| Compound | Space group | Functional | Remark | Result |
|---|---|---|---|---|
| MoNAs | Cmc2₁, orthorhombic | r2SCAN | without LO-TO splitting | highest phonon wavenumber at q = 0 (without LO–TO splitting) 660 cm^-1 |
| TaNi₆Sn intermetallic | P4/mmm, tetragonal | r2SCAN | - | atomic volume 12.3 Å³ per atom |